## α-cristobalite SiO2(101) with 4.9 OCH3 per nm², surface C atom (bonded to 3 H, and to C of the adsorbate; 2.0 Å above the adsorbate-free surface's top heavy atom) beside reacted InMe3 (split into C2H6In (on O) and C2H6 (with CH3 from the slab, with no bond to the surface)), coverage 0.61 per nm²
r²SCAN+rVV10 results
remark: other products may be lower
C-H bond distance: 1.09 Å
surface–adsorbate C–C bond distance: 1.52 Å

## bare Al(111), C atom (in CH3Al; bonded to 3 H and Al) of the adsorbed product of the step AlMe2* → AlMe* + Me* (earlier: AlMe3 monomer dissociates at its bond to Me), coverage 0.91 per nm²
r²SCAN+rVV10 results
remark: the product may have lower forms
C-H bond distance: 1.09 Å
C-Al bond distance: 1.95 Å
height along the surface normal, measured from the adsorbate-free slab's topmost heavy atom: 3.9 Å

## bare W(110), C atom (bonded to H and 2 C; one of 2 alike) of intact adsorbed MgCp2, coverage 0.88 per nm²
r²SCAN+rVV10 results
remark: partly dissociated, with a bond stretched by over 18%
C-H bond distance: 1.08 Å
min. C-C bond distance: 1.37 Å
largest bonded C–C distance: 1.44 Å
height along the surface normal, measured from the adsorbate-free slab's topmost heavy atom: 3.4 Å

## bare Ru(0001) slab, C atom (bonded to H and 2 C, and to Ru of the surface; one of 4 alike) of intact adsorbed NiCp2, adsorbed at an areal density of 0.99/nm²
r²SCAN+rVV10 results
remark: partly dissociated, with a bond stretched by over 18%
C-H bond distance: 1.09 Å
d_C-C: 1.47 Å
C(adsorbate)-Ru(surface) bond distance: 2.19 Å
height along the surface normal, measured from the adsorbate-free slab's topmost heavy atom: 2.2 Å